{"formula": "Sc2PdCu2", "sg": "I4/mmm", "case": "(100) surface, 9.9 Å film", "xc": "r²SCAN", "specific surface energy [J/m²]": 1.80}
{"formula": "PtSTe", "sg": "Cm, No. 8", "xc": "r2SCAN+D3(BJ)", "density [g/cm³]": 8.571, "nearest-neighbor distance averaged over all atoms [Å]": 2.487, "unit-cell edge length a [Å]": 12.84, "cell parameter along the b axis [Å]": 3.774, "c-axis length [Å]": 8.709, "lattice parameter β (conventional cell) [deg]": 102.3}
{"formula": "(10-10) Hf2AlB6 surface", "sg": "P6/mmm, No. 191", "case": "thickness t = 9.2 Å", "xc": "r²SCAN", "nearest-neighbor distance averaged over all atoms [Å]": 1.967, "geometric slab thickness excluding atomic radii [Å]": 7.856, "separation of the closest pair of atoms [Å]": 1.680}
{"formula": "YScAl2N4", "sg": "R3m, No. 160", "case": "substitutional Sr impurity at the Y site, sublattice concentration 1/4", "xc": "optPBE-vdW", "remark": "doubtful: it includes the strain energy of another functional's geometry", "substitution energy [eV]": 3.81}
{"formula": "(001) NaGaAs surface", "sg": "C2/m, No. 12", "case": "thickness t = 21.3 Å", "xc": "r²SCAN", "E_vac − E_VBM [eV]": 2.92}
{"formula": "FeF2", "case": "slab cut parallel to the (001) plane, ca. 10 Å thick, outermost fluorine exchanged for chlorine", "xc": "HSE12s", "largest atomic spin magnetic moment [Bohr magnetons]": 3.660}
{"formula": "Au5Ag2Zn5", "sg": "C2/m, No. 12", "xc": "r²SCAN", "unit-cell edge length a [Å]": 11.93, "cell parameter along the b axis [Å]": 3.884, "c-axis length [Å]": 9.312}
{"formula": "rock-salt NbC", "sg": "Fm-3m", "xc": "MS-B86bl", "density of states N(E) averaged over approximately EF ± 0.4 eV [states/eV per atom]": 0.348}